Within PBEsol, a neutral native N interstitial in BaBe2N2 in #140 (30-atom cell, from the pure elements) is found to have a formation energy of 1.6 eV.
The (110) surface of CuPtSb in Cmce (9.8 Å film) was studied in optPBE-vdW, where its workfunction equals 4.7 eV.
Within mBJ, Cd incorporated on the Bi sublattice in rhombohedral BiAlO3 (1 in 8) is found to have a calculated widest DOS gap near the Fermi level EF of 4.073 eV.
Within r2SCAN, Zr2AgZn6(11-20) in #191 (7.6 Å film) is found to have an average nearest-neighbor distance of 2.631 Å, an extent of the slab's atomic coordinates along the surface normal of 6.332 Å and a minimum interatomic distance of 2.462 Å.
Within rVV10, IrCo3Te8 in #12 is found to have a ΔHf of -0.2 eV/atom.
Within PET-OMAD-S (machine-learned potential), ZrTiSn2S4Se4 in P-1 (remark: doubtful: it includes the strain energy of another functional's geometry) is found to have a ΔHf of -0.8 eV/atom.
Within PBE0, BeZnCuGaSe4 in #82 is found to have a calculated E_gap of 3.0 eV.
Within HSE06, the (110) surface of RuPdGa2 in Fm-3m (10.7 Å film) (remark: doubtful: it includes the strain energy of another functional's geometry) is found to have a surface energy σ of 1.2 J m-2.
RuCo4Cu4 in I4/mmm was studied in PET-OMat-S (machine-learned potential), where its atomic volume equals 12 Å3/atom.
Ag7Cu2(100) in #12 (8.6 Å film) was studied in r2SCAN, where its surface energy σ equals 1.3 J m-2.
A neutral Ir-site vacancy in La4IrSe2S in #10 (32-atom cell) was studied in TM, where its density of states within about 0.4 eV of the Fermi energy equals 0.697 states/eV per atom.
Within HSE06, Pt5Cu4(100) in #139 (4.0 Å film) is found to have a workfunction of 4.9 eV.
MgZnTe2 in #43 was studied in PBEsol, where its directional harmonic mean hole mass ⟨1/mh*⟩⁻¹ equals 0.285 m₀.
Sr2PtH6(110) in #64 (10.3 Å film) was studied in HSE06, where its ionisation energy equals 4.5 eV.
A neutral Ca-site vacancy (11-fold site) in Ca4Ag3Bi8 in #115 (30-atom cell, from the pure elements) was studied in BEEF-vdW (remark: doubtful: it includes the strain energy of another functional's geometry), where its formation energy equals 1.7 eV.
A neutral Ga antisite on the Te site in Y4GaTeSe2 in #10 (32-atom cell) was studied in PBEsol, where its density of states within about 0.4 eV of the Fermi energy equals 0.407 states/eV per atom.